hexagonal MgNi3 [No. 194] by SOGGA -> net magnetic moment μ 0.3 Bohr magnetons per atom
rhombohedral TiCoAl2 [No. 166], (11-20) slab, 4.1 Å film by r2SCAN meta-GGA -> D(E) averaged from about 0.2 eV below to about 0.2 eV above E_F 0.758 states/eV per atom, spin polarisation in the vicinity of the Fermi level -13.58 %, maximum local spin moment 1.723 Bohr magnetons
Y3Sc2InN6 [Cm], Pb substituting for Y (site 2 of 3), 1 in 6 by optB86b-vdW (remark: doubtful: it includes the strain energy of another functional's geometry) -> ΔE_sub 5.9 eV
tetragonal Ni5Ga2Si [No. 139] by r2SCAN meta-GGA -> lattice parameter a 3.640 Å, length of lattice vector c 13.51 Å
Ge7SiC4 [P3m1], neutral Ge-on-C antisite (site 1 of 4), 36-atom cell by r2SCAN meta-GGA -> avg. 1NN radial relaxation around the defect (+ outward, − inward) 0.300 Å, maximum atomic displacement in the host lattice 0.390 Å
orthorhombic Y2InN [No. 63] by DFT (PBEsol) -> D(E) averaged from about 0.2 eV below to about 0.2 eV above E_F 0.653 states/eV per atom, Hill shear modulus 61.59 GPa, isotropic Young's modulus in the Voigt–Reuss–Hill (VRH) scheme 151.2 GPa, Poisson's ratio ν_H in the Hill approximation 0.228, polycrystalline P-wave velocity 5.213 km s⁻¹, v_t (polycrystal) 3.096 km s⁻¹
monoclinic Zr3Ru2Si4 [No. 12] by r²SCAN+rVV10 -> D(E) averaged from about 0.4 eV below to about 0.4 eV above E_F 0.469 states/eV per atom
ZrP2O7 [Pnnm], (001) surface, 5.4 Å film by r²SCAN+rVV10 -> surface energy per unit area 1.1 J m⁻²
Be2GeSiP4 [I-4], S substituting for P, 1 in 16 by r2SCAN meta-GGA -> lattice parameter a 5.160 Å, length of lattice vector c 10.26 Å, mean distance between the dopant and its 4 nearest neighbours 2.285 Å, relative variation of the volume per atom -0.016 %
orthorhombic ordered PbS0.2Se0.4Te0.4 [No. 44] by HSE06 hybrid DFT -> calculated direct gap E_g,dir 0.819 eV
TaN [P-62m] by DFT-LDA -> D(E) averaged from about 0.4 eV below to about 0.4 eV above E_F 0.121 states/eV per atom
tetragonal ordered Mg0.5Zn0.5Hf0.5Zr0.5 [No. 99], Ta atom occupying a Hf lattice site (Ta_{Hf}), 1 in 8 by r²SCAN+SOC (remark: doubtful: it includes the strain energy of another functional's geometry) -> ΔE_sub 0.6 eV
tetragonal ordered K0.5Na0.5MgBi [No. 99], neutral Mg-site vacancy (V_{Mg}), 24-atom cell, from the pure elements by TPSS (remark: doubtful: it includes the strain energy of another functional's geometry) -> formation energy E_f 1.9 eV
CdSiN2 [I-42d], (110) surface, 6.7 Å film by HSE06 hybrid DFT -> mean nearest-neighbor separation 1.807 Å, slab thickness d between the centres of the outermost atoms 5.784 Å, shortest interatomic distance d_min 1.642 Å
tetragonal ScPd4As2 [No. 136], (0 0 1) slab, 8.0 Å film by DFT (PBEsol) -> calculated band gap 0.0 eV
triclinic BaSi7P10 [No. 1], Se atom occupying a P lattice site (Se_{P}) (site 3 of 10), 1 in 20 by DFT-LDA -> calculated maximum gap around the Fermi energy 0.574 eV, calculated energy separation between the highest filled and lowest empty states 0.000 eV
monoclinic AuCu2NiSn2 [No. 12] by r2SCAN meta-GGA -> shortest interatomic distance d_min 2.479 Å
rhombohedral TiMoC [No. 160], (11-20) slab, 6.0 Å film by r2SCAN meta-GGA -> electron work function 3.3 eV
rhombohedral BiSbSeTe2 [No. 166], two-dimensional structure, 2 layers by r²SCAN+D3(BJ) -> calculated direct gap E_g,dir 0.711 eV
tetragonal ZrIr2Pt [No. 123], neutral Ir-site vacancy (V_{Ir}), 32-atom cell, from the pure elements by r²SCAN+rVV10+SOC (remark: doubtful: it includes the strain energy of another functional's geometry) -> formation energy E_f 2.5 eV
rhombohedral ordered CaMg1.5Zn0.5 [No. 166], In atom occupying a Zn lattice site (In_{Zn}), 1 in 4 by r2SCAN meta-GGA -> lattice parameter a 6.069 Å, length of lattice vector c 14.80 Å, mean distance between the dopant and its 6 nearest neighbours 3.095 Å, relative variation of the volume per atom 1.309 %
cubic ordered Hf0.75Ti0.25O2 [No. 215], P atom occupying an O lattice site (P_{O}) (3-fold site), 1 in 16 by SevenNet-0 (machine-learned potential) -> ΔE_sub 7.5 eV
monoclinic SnSi10C [No. 6], Al atom occupying a Si lattice site (Al_{Si}) (site 10 of 10), 1 in 40 by GAM (remark: doubtful: it includes the strain energy of another functional's geometry) -> ΔE_sub 1.9 eV
YbHg2, (11-20) film, about 10 Å thick, with Au for the outermost Hg by DFT-LDA (remark: doubtful) -> D(E) averaged from about 0.2 eV below to about 0.2 eV above E_F 0.429 states/eV per atom
MgZn4S3Te2 [R3m], B on the Zn site (site 4 of 4), 6.25% B by r2SCAN meta-GGA -> lattice parameter a 4.099 Å, length of lattice vector c 49.40 Å, mean distance between the dopant and its 4 nearest neighbours 1.978 Å, relative variation of the volume per atom 0.749 %
orthorhombic Na5InO4 [No. 59], (0 1 0) slab, 7.6 Å film by r²SCAN+D4 -> calculated direct gap E_g,dir 1.800 eV
cubic Zr6GaBi [No. 200], Y atom occupying a Zr lattice site (Y_{Zr}), 1 in 24 by r2SCAN meta-GGA -> D(E) averaged from about 0.4 eV below to about 0.4 eV above E_F 1.123 states/eV per atom
hexagonal Cu5In [No. 189], (10-10) slab, 4.0 Å film by DFT-LDA (remark: doubtful: it includes the strain energy of another functional's geometry) -> surface energy per unit area 2.2 J m⁻²
tetragonal V5Cr4Zn [No. 123], (1 0 1) slab, 8.6 Å film by r2SCAN meta-GGA -> calculated band gap 0.0 eV
Ti6N2O [P-31m], (10-10) surface, 13.4 Å film by HSE06 hybrid DFT -> D(E) averaged from about 0.2 eV below to about 0.2 eV above E_F 0.368 states/eV per atom
tetragonal Sc4Zn [No. 139], (1 0 1) slab, 6.4 Å film by GAM -> calculated band gap 0.0 eV
HfNbNiGe2 [C2/m], W substituting for Hf, 1 in 6 by HSE06 hybrid DFT (remark: doubtful: the average over energy may be far from the value at the Fermi level itself, and can even change the other way) -> D(E) averaged from about 0.4 eV below to about 0.4 eV above E_F 0.352 states/eV per atom